First-principles data

- GaB2P3 (P3m1, No. 156), at a pressure of 4 GPa: r2SCAN meta-GGA ΔV/V_0 -2.918 %
- Al7As5Sb2 (R3m, No. 160), at a pressure of 1.5 GPa: HSE06 hybrid DFT ΔV/V_0 -2.077 %
- B7P2Bi3Sb2 (R3m), at 7.5 GPa: r2SCAN meta-GGA ΔV/V_0 -6.151 %
- Fe3Co4Ge (P4/mmm, No. 123), at a pressure of 4 GPa: r2SCAN meta-GGA ΔV/V_0 -1.926 %
- Ga2Al3N5 (I4/mmm, No. 139), at a pressure of 2 GPa: r2SCAN meta-GGA ΔV/V_0 -0.740 %
- Cd3Hg2Zn3S8 (P3m1, No. 156), at a pressure of 3 GPa: HSE06 hybrid DFT ΔV/V_0 -4.255 %
- TiMoSi2C4 (P3m1), at 8 GPa: r2SCAN meta-GGA ΔV/V_0 -3.569 %
- Co4Zn (I4/m, No. 87), at a pressure of 4 GPa: r2SCAN meta-GGA ΔV/V_0 -2.020 %
- GaAlN2 (R-3m), at 6 GPa: r2SCAN meta-GGA ΔV/V_0 -2.173 %
- GaAl2P3 (P3m1), at 1 GPa: r2SCAN meta-GGA ΔV/V_0 -1.081 %
- Mg2SeTe (I-42d, No. 122), at a pressure of 1.5 GPa: r2SCAN meta-GGA ΔV/V_0 -3.165 %
- Zr3PtSe8 (P-3m1, No. 164), at a pressure of 1.5 GPa: r²SCAN+D3(BJ) ΔV/V_0 -4.021 %
- Cd4SnS5 (I4/mmm, No. 139), at a pressure of 1 GPa: r2SCAN meta-GGA ΔV/V_0 -1.300 %
- roquesite (CuInS2), at a pressure of 1.5 GPa: r2SCAN meta-GGA ΔV/V_0 -1.932 %
- YAu2Ge2 (I4/mmm, No. 139), at a pressure of 6 GPa: r2SCAN meta-GGA ΔV/V_0 -4.951 %
- CsSrH2F (P4/mmm), at 1.5 GPa: r2SCAN meta-GGA ΔV/V_0 -5.171 %
- NbIrCo (P63/mmc), at 4 GPa: r2SCAN meta-GGA ΔV/V_0 -1.362 %
- AuCuCoSn (P3m1, No. 156), at a pressure of 15 GPa: r2SCAN meta-GGA ΔV/V_0 -9.662 %
- PtCoO2 (R-3m, No. 166), at a pressure of 5 GPa: r2SCAN meta-GGA ΔV/V_0 -1.850 %
- MoN2 (P63/mmc, No. 194), at a pressure of 20 GPa: r2SCAN meta-GGA ΔV/V_0 -5.172 %
- NbVO5 (P4/nmm, No. 129), at a pressure of 6 GPa: HSE06 hybrid DFT ΔV/V_0 -6.009 %
- ReNCl4 (I4, No. 79), at a pressure of 4 GPa: r²SCAN+rVV10 ΔV/V_0 -13.19 %
- pirquitasite (Ag2ZnSnS4) (I-4, No. 82), at a pressure of 4 GPa: HSE06 hybrid DFT ΔV/V_0 -5.850 %
- Al3PAs2 (P3m1, No. 156), at a pressure of 1.5 GPa: r2SCAN meta-GGA ΔV/V_0 -1.766 %
- Mg2ScSn (P4/mmm, No. 123), at a pressure of 2 GPa: r2SCAN meta-GGA ΔV/V_0 -3.046 %
- CaCd2Sb2 (P-3m1), at 6 GPa: r2SCAN meta-GGA ΔV/V_0 -10.20 %
- NaAlAsH (P63mc, No. 186), at a pressure of 6 GPa: r2SCAN meta-GGA ΔV/V_0 -12.11 %
- Si7C (P-4m2, No. 115), at a pressure of 15 GPa: r2SCAN meta-GGA ΔV/V_0 -10.30 %
- AlBN2 (P-4m2, No. 115), at a pressure of 2.5 GPa: r2SCAN meta-GGA ΔV/V_0 -0.889 %
- α-AgAlO2, at a pressure of 12 GPa: r2SCAN meta-GGA ΔV/V_0 -5.894 %
- TiSiC2 (P-4m2, No. 115), at a pressure of 10 GPa: r2SCAN meta-GGA ΔV/V_0 -4.670 %
- LaPdMnGe2 (I-4m2, No. 119), at a pressure of 20 GPa: DFT (PBEsol) ΔV/V_0 -12.99 %